DFT results

1. Ru(0001) covered by a disordered RuO₂ film with 3.8 OH per nm², modelling ruthenium's native oxide, compared with amorphous SiO₂ at 4.1 OH per nm², initial uptake of tetrakis(dimethylamido)zirconium with no inhibitor, partial pressure of the precursor: 10 Pa: transition-state theory on optB88-vdW//r²SCAN+rVV10 (no better than guessing on published processes) (remark: r2SCAN+rVV10 missed its lab check on sticking probabilities; first steps on ideal surfaces, not a film's selectivity; one patch of a glass that a learned potential made; the slab has a lower form; this approach missed its lab check on selectivity; uptake on SiO2 may be too high; uptake on oxidised Ru may be too high) log₁₀(r(oxidised Ru)/r(SiO₂)), T = 150 °C 0.0, log₁₀(r(oxidised Ru)/r(SiO₂)), T = 250 °C 0.0, log₁₀(r(oxidised Ru)/r(SiO₂)), T = 350 °C 0.0